{"formula": "clean α-Al2O3(0001)", "case": "surface Al atom (bonded to 5 O; 0.7 Å below the adsorbate-free surface's top heavy atom) beside reacted GaMe3 (split into CH3Ga (on O) and 2 × CH3 (on Al)), surface coverage 0.73 nm⁻²", "xc": "HSE06 ΔSCF on r2SCAN+rVV10 geometries", "remark": "its lab check passed, but had no case like this; its calibration, in a metal, may not carry over; other products may be lower", "Al 2p3/2 XPS peak position on a binding-energy scale zeroed at the adsorbate-free surface's vacuum level and calibrated with one measured line [eV]": 78.54}